Computed values

crystal; case; functional; remark; result
cleavage of hydrogen from surface-bound CH3CH2CH3, with CH3CHCH3 and H both staying adsorbed, on NiAl(100) terminated by aluminum; -; r2SCAN+rVV10//rev-vdW-DF2; not checked against measurements; reaction energy (each species adsorbed separately) -0.61 eV
NH3* → NH2* + H* on Cp-precovered Rh(211) (1.7 Cp/nm²); simulation cell of 1.78 nm² in the surface plane; RPBE//rev-vdW-DF2; "not checked against measurements; the search may have missed a lower arrangement of the layer"; reaction energy (each species adsorbed separately) -0.40 eV
clean GaAs(110); "etch step (*As)2(*AsH)GaF → the surface without it + GaF(g) (GaF leaving; once the site has reacted with 1 HF), periodic slab with a lateral area of 1.35 nm²"; RPBE//r2SCAN+rVV10; "not checked against measurements; it's only for a move to another site"; reaction energy (to the adsorbed products, before desorption) 1.07 eV
reaction SiH3Cl* → SiH3* + Cl* on Si-terminated PtSi(011) (axes b < a < c) precovered with 6.3 Cl per nm²; simulation cell of 1.58 nm² in the surface plane; optB88-vdW//rev-vdW-DF2; "not checked against measurements; the layer rearranges into a higher form than its reference, and a lower one may exist; the surface itself rearranges"; reaction energy (each species adsorbed separately) 0.53 eV
otherwise clean Si0.5Ge0.5(001)-2×1, strained to the lattice of Si (−2.0%); "reaction SiHCl* → SiCl* + H* (decomposition of an adsorbed fragment; the group's H moves to a surface Ge atom that is bonded to its site) bridging neighbouring atoms of two dimers in one row (Si and Si), 2.36 nm² cell"; rev-vdW-DF2//r2SCAN+rVV10; "not checked against measurements; one random arrangement of the alloy; the reference surface relaxed to a lower form"; "reaction energy 0.28 eV; reaction energy (to the product, at the best site found) 0.00 eV"
low-density amorphous form of SiO2; reaction Si-O + H2 → Si-H + H-O of one molecule with one Si-O bond, one scissile bond of 1.62 Å selected for a low-lying transition state, with 4 O around the target Si and 2 Si around the leaving O, whose other bond is at 129° to it; rev-vdW-DF2 on r2SCAN+rVV10 geometries; "the same calculation in r2SCAN+rVV10 missed its lab check on reaction energies; the glass is a bond-switching model"; reaction energy (from the free gas and the empty glass, negative if favourable) 1.30 eV
surface reaction CHCHCCHCC_ads → CCHCC_ads + C2H2_ads over Ir(100); -; RPBE//rev-vdW-DF2; not checked against measurements; reaction energy (each species adsorbed separately) 0.02 eV
CHCHCHCHC* → CHCCHCHC* + H* step on a η2-CuAl(001) slab with Al/Cu termination, Miller indices referred to axes b < c < a; -; RPBE//rev-vdW-DF2; not checked against measurements; reaction energy (each species adsorbed separately) 0.52 eV
reaction Cu(C2H5)* + H* → Cu* + C2H6* on Al/Cu-terminated θ-CuAl2(101); -; rev-vdW-DF2; this method puts whole depositions too far uphill; reaction energy (each species adsorbed separately) -0.45 eV
NiSi(010) surface step SiClI2(ad) → SiI2(ad) + Cl(ad) (Ni/Si-terminated, cell edges b < a < c); -; r2SCAN+rVV10//rev-vdW-DF2; not checked against measurements; reaction energy (each species adsorbed separately) -0.97 eV
rutile SnO2(110), hydroxylated with 4.7 terminal OH/nm² and 4.7 bridging OH/nm²; reaction O-H* + Ga(NMe2)3 → O-Ga(NMe2)2* + HNMe2 (first ligand exchange), 1.29 nm² slab cell; r2SCAN+rVV10; "not checked against measurements; sensitive to the slab's thickness"; "reaction energy (from the separated reactants to the separated products) -0.60 eV; reaction energy (from the separated reactants to the adsorbed products, before desorption) -2.38 eV; desorption energy of the gaseous product 1.78 eV"
surface reaction CH3CH2OH* → CH2CH2OH* + H* over Mo(110) in the presence of 2.3 adsorbed acac groups per nm²; 1.75 nm² cell, acac: acetylacetonate; r2SCAN+rVV10//rev-vdW-DF2; "not checked against measurements; the layer has a lower arrangement that the search missed"; reaction energy (each species adsorbed separately) -0.31 eV
reaction Pt(CH3)2(Cp)* → Pt(CH3)2* + (Cp)* on Pt(111); -; r2SCAN+rVV10//rev-vdW-DF2; "this method puts whole depositions too far uphill; an adsorbate's ring lies on the surface, and has nearly left its metal"; reaction energy (each species adsorbed separately) -0.44 eV
elementary step MoOBr* → MoBr* + O* on the Si-terminated (110) surface of Mo3Si at a preadsorbed Si coverage of 17.7 nm⁻²; simulation cell of 1.35 nm² in the surface plane; optB88-vdW//rev-vdW-DF2; "this method puts whole depositions too far uphill; the surface itself rearranges; an adsorbed state may be short-lived; the search may have missed a lower arrangement of the layer"; reaction energy (each species adsorbed separately) -0.90 eV
reaction SiH3CH3* → CH3* + SiH3* on Si-terminated CoSi2(111) precovered with 1.3 iPr-amd per nm²; 1.49 nm² cell, iPr-amd: N,N'-diisopropylacetamidinate; r2SCAN+rVV10//rev-vdW-DF2; not checked against measurements; reaction energy (each species adsorbed separately) -0.79 eV
the reaction SiHI2* → SiI2* + H* on Si-terminated Mo5Si3(110); -; rev-vdW-DF2; not checked against measurements; reaction energy (each species adsorbed separately) -0.18 eV
low-k organosilicate glass (SiCOH) with a 1:3 CH3:Si ratio (Si30C10O55H30 supercell); reaction Si-CH3 + CH3OH → Si-OCH3 + CH4 of one molecule with one Si-CH3 bond, single typical site: bond length 1.84 Å, Si under attack with 3 O and 1 C neighbors, departing C with 3 H and 1 Si neighbors and angles to the bond of 109°, 111° and 112°; r2SCAN+rVV10; "this method missed its lab check on reaction energies; the glass is a bond-switching model"; reaction energy (from the free gas and the empty glass, with the by-product removed to the gas, negative if favourable) -1.28 eV
surface reaction Ni(CH2CHCH2)2* → Ni(CH2CHCH2)(CH2CCH2)* + H* on the Ni-terminated δ-Ni2Si(100) surface (axes b < a < c); -; optB88-vdW//rev-vdW-DF2; this method puts whole depositions too far uphill; reaction energy (each species adsorbed separately) 0.41 eV
reaction H2* + I* → HI* + H* on Al-terminated D023-ZrAl3(110); -; optB88-vdW//rev-vdW-DF2; not checked against measurements; reaction energy (each species adsorbed separately) 1.41 eV
the reaction HfHCl2* → HfHCl* + Cl* on Hf/N-terminated HfN(100); -; RPBE//rev-vdW-DF2; this method puts whole depositions too far uphill; reaction energy (each species adsorbed separately) 0.12 eV
stepped 4H-SiC(000-1) surface with bilayer steps, H-terminated except at the reaction site; "reaction SiH2Cl* + H* → SiH2* + HCl(g) (elimination from an adsorbed fragment; the group's Cl leaves with the other site's H, and its Si atom bonds to that site) at an atom of a step's edge and a top atom bonded to it (Si-SiH2Cl and C-H), 2.62 nm² slab cell"; ωB97M-V//r2SCAN+rVV10 with a CCSD(T) cluster correction; not checked against measurements; "reaction energy (to the separated products) 3.06 eV; reaction energy (to the adsorbed products, before desorption) 2.80 eV; desorption energy of the gaseous product 0.25 eV"
bare α-Al2O3(1-102); "etch step *OH + *OH → *O + H2O(g) (H2O forming from OH and a neighbouring OH; once the site has reacted with 2 HCl), 1.22 nm² cell"; HSE06-D3(BJ)//r2SCAN+rVV10; "not checked against measurements; other bonds change too; the initial surface may have a lower form"; reaction energy (to the separated products, at the best site found) 2.73 eV
amorphous GeSe2; reaction Se-Se + H2S → Se-SH + H-Se of one molecule with one Se-Se bond, at one 2.34 Å bond picked for a low transition state and for a low product, with the attacked Se bonded to 1 Se and 1 Ge, and the leaving Se to 1 Se and 1 Ge at an angle of 101° to the bond; r2SCAN+rVV10; "this method missed its lab check on reaction energies; a learned potential made the glass; counted from a lower form of the glass"; reaction energy (from the free gas and the empty glass, negative if favourable) -0.08 eV
decomposition of adsorbed MoP(PF3)3 to adsorbed MoP(PF3)2 and PF3 over the Mo/N-terminated (001) surface of β-Mo2N; -; r2SCAN+rVV10//rev-vdW-DF2; this method puts whole depositions too far uphill; reaction energy (each species adsorbed separately) 0.26 eV